{"formula": "CH₃OH* dissociation to CH₃* + OH* on Ir(111) with 1.9 acac/nm² preadsorbed", "case": "1.61 nm² cell, acac: acetylacetonate", "xc": "rev-vdW-DF2", "remark": "not checked against measurements", "reaction energy at infinite separation of the adsorbed species [eV]": -0.11}